RPBE gives Mo on a Ni site at the Σ5 (310)[001] symmetric tilt grain boundary of CaF2-type NiSi2 (A = 0.92 nm² per solute) (remark: not checked against measurements; the solute relaxes over 1 Å off that site) a ΔE_seg for the lowest-energy segregation site, bulk NiSi2 substitutional reference (negative = attractive) of -0.94 eV.

DFT (PBEsol) predicts that the As-for-Si substitution at the NiSi2(111)/3C-SiC(111) coincidence-lattice interface with Si/Si terminations (areal solute density 1/1.13 nm⁻², commensurate 9:13 surface cells, θ = 13.9°, ε(SiC) = 2.9%, 2.9%) (remark: not checked against measurements; an idealized interface, with no sites tried inside the SiC) has a ΔE_seg for the lowest-energy segregation site, bulk NiSi2 substitutional reference (negative = attractive) of -0.54 eV.

r2SCAN meta-GGA predicts that Al substitution for Si at the Si-terminated NiSi2(111) ∥ Ti-terminated TiN(111) CSL interface (areal solute density 1/0.88 nm⁻², commensurate 7:12 surface cells, θ = 10.9°, ε(TiN) = -2.8%, -2.8%) (remark: not checked against measurements; an idealized interface, with no sites tried inside the TiN) has a ΔE_seg for the lowest-energy segregation site, bulk NiSi2 substitutional reference (negative = attractive) of 0.24 eV.

RPBE gives Cl replacing Si at the NiSi2(111)/α-quartz SiO2(0001) coincidence interface (Si-terminated NiSi2, O-terminated SiO2) (areal solute density 1/0.88 nm⁻², commensurate 7:4 surface cells, θ = 19.1°, ε(SiO2) = 2.4%, 2.4%) (remark: not checked against measurements; an idealized interface, with no sites tried inside the SiO2; the partner has distorted; the solute relaxes over 1 Å off that site) a ΔE_seg for the lowest-energy segregation site, bulk NiSi2 substitutional reference (negative = attractive) of -2.98 eV.